Calculated properties

Formula  Space group  System  Method  Remark  Result
GaAl2P2As  P3m1  -  PBEsol  -  energy of formation -0.48 eV per atom
LiAuPbN2  P-4m2  -  PBEsol  -  lowest optical phonon at the zone centre (negative if imaginary) -92.13 cm⁻¹
H6 Mg2 Os1  Fm-3m  (111) plane strained biaxially by +2%  PBEsol  -  lowest optical phonon at the zone centre (negative if imaginary) 157.4 cm⁻¹
Al1 B3 N4  P-6m2  -  r2SCAN+D3(BJ)  -  lattice constant a 2.695 Å; lattice constant c 13.58 Å; density 2.244 g/cm³; mean distance to the nearest neighbour 1.556 Å; shortest distance from B to its first shell of neighbours 1.556 Å; longest distance from B to its first shell of neighbours 1.556 Å
AlSb  R-3m  at 2 GPa  LDA  -  density of states within about 0.2 eV of the Fermi level 0.522 states/eV per atom; mean Fermi velocity 13.34 10⁵ m/s
SnSiGe2  R3m  -  GFN1-xTB (tight binding)  -  volume 25.5 Å³ per atom
Mo2S3Se  P3m1  -  rev-vdW-DF2  -  volume 18.7 Å³ per atom
2H-tungsten disulfide  -  -2.25% uniaxial deformation along [11-20]  GFN1-xTB (tight binding)  doubtful: it relaxed to a cell whose proportions differ from the given one's by over 8%  mean electron mass 0.82 electron masses
Br1 Mn2 P1  R3m  -  LDA  -  volume 18.4 Å³ per atom
hafnium germanate  P-4m2  with the lattice vectors of HfVO4  PBE  -  theoretical band gap 0.87 eV
B2 Nb2 Ta1  P4/mbm  (001) plane strained biaxially by +1.5%  PET-OMAD-S (machine-learned potential)  -  energy relative to the unstrained cell 7.760 meV/atom; mean in-plane stress, positive in tension 6.553 GPa
Al1 Ga1 O6 Sc2  Cm  -  PBE  doubtful  hole mass (harmonic mean over directions) 2.171 m_e
corundum-type Mg4Ta2O9  P-3c1  +1.2% biaxial strain in the (11-20) plane  r²SCAN  -  strain normal to the (11-20) plane -0.838 %
Ge2 Hf1 O8 Zr1  I-4  (001) plane strained biaxially by +0.8%  HSE06@PBE  -  theoretical smallest direct gap 5.774 eV
O5 Ti1 W1  I4mm  -  PBE  doubtful  mean electron mass 0.39 electron masses
Br1 Cl1 In2  -  2D slab, biaxial strain ε∥ = +2%  PBE  -  theoretical band gap 2.34 eV